Calculated properties

Al2CO in R3m | PBE+D3(BJ) | calculated band-gap energy: 0.00 eV
Hf3N5Zr2 in R-3m, neutral vacancy on the hafnium sublattice (site 1 of 2), supercell size: 30 atoms, reference: pure elements | r2SCAN meta-GGA (remark: doubtful: it includes the strain energy of another functional's geometry) | formation energy E_f: 2.26 eV
BiLi2NbO6 in R-3, (11-20) slab, 7.9 Å thin film | DFT (PBE) | EA: 6.10 eV
FeNiPt2 in Pmm2 | TPSS | density of states within about 0.4 eV of the Fermi energy: 0.868 states/eV per atom | spin polarization around the Fermi energy: -49.83 % | largest local magnetic moment (spin contribution): 3.010 μB
K2O4W in P-1, substitutional vanadium on the tungsten site, 1-in-4 replacement | LAK | total magnetization of the cell: 1 μB | largest local magnetic moment (spin contribution): 0.359 μB
GePdPtSi in Pmc2_1 | MACE-MPA-0 (machine-learned potential) | bulk modulus: 144 GPa
GeO8Si3 in C2, neutral vacancy on the silicon sublattice (site 2 of 2), supercell size: 24 atoms, reference: pure elements | PBE+D3 (remark: doubtful: it includes the strain energy of another functional's geometry) | formation energy E_f: 14.57 eV
AgAl3Cu3Pt5 in P2/m, substitutional gold on the platinum site (next to 2 Ag, 4 Al, 4 Cu and 2 Pt), 20% Au-doped | DFT (PBE) | density of states within about 0.4 eV of the Fermi energy: 0.282 states/eV per atom
CSi3O8 in P-4 | DFT (PBEsol) | mean atomic volume: 12.2 A^3/atom
CdMoO6Te in P-42_1m, 2D sheet, number of layers: 2 | DFT-LDA | calculated minimum direct band gap: 3.077 eV; vs expt.: bulk CdMoO6Te (tetragonal, P-421m): band gap = 3.59 eV
Ge2N2O in Cmc2_1 | r2SCAN meta-GGA | E_f: -0.66 eV/atom
C4NbTi3 in Pmmm, substitutional silicon on the carbon site (site 3 of 3), 1-in-16 replacement | PET-MAD-S 1.6 (machine-learned potential) | substitutional energy: 3.07 eV
Pt4Pd2Si3 in Amm2 | r2SCAN meta-GGA (remark: doubtful: it includes the strain energy of another functional's geometry) | E_f: -0.64 eV/atom
CoNiPd in P3m1, (11-20) slab, 5.3 Å thin film | DFT (PBE) | mean nearest-neighbor separation: 2.419 Å | film thickness (nucleus to nucleus): 4.214 Å | minimum nearest-neighbour distance: 2.340 Å
CoSiTi in P-62m, (10-10) slab, 10.4 Å thin film | r2SCAN meta-GGA | density of states within about 0.2 eV of the Fermi energy: 0.961 states/eV per atom
N5Nb4Ta in P-6m2, substitutional tungsten on the tantalum site, 1-in-4 replacement | r2SCAN meta-GGA | density of states within about 0.4 eV of the Fermi energy: 0.074 states/eV per atom
L12 AuPd3 in Pm-3m, (111) slab, 6.8 Å thin film | PET-OMat-S (machine-learned potential) | surface energy σ: 1.21 J m-2
Hf4CN3 in Pm-3m | rev-vdW-DF2 | density of states within about 0.4 eV of the Fermi energy: 0.275 states/eV per atom
MnFe in Pm-3m, (110) surface, 9.7 Å film | DFT-LDA (remark: doubtful) | total magnetic moment per atom: 1.13 μB per atom
CoGe4NiPd2 in Pm, substitutional gallium on the germanium site (site 1 of 4), 12.5% Ga-doped | DFT (PBEsol) | density of states within about 0.4 eV of the Fermi energy: 0.338 states/eV per atom
C4TaZr3 in Pm-3m | DFT (PBEsol) | bulk modulus: 263 GPa
Ga2SSe in P3m1, neutral sulfur on the selenium site (site 1 of 2), supercell size: 32 atoms | HSE06@PBE | calculated largest gap near E_F: 1.890 eV | calculated gap between the highest occupied and lowest unoccupied levels: 1.890 eV
NTaZr in P4/nmm, (100) slab, 6.2 Å thin film | PET-OMAD-S (machine-learned potential) | surface energy σ: 2.24 J m-2
Co2Ni in P-3m1, (0001) slab, 6.0 Å thin film | r2SCAN meta-GGA (remark: doubtful: it includes the strain energy of another functional's geometry) | surface energy σ: 2.48 J m-2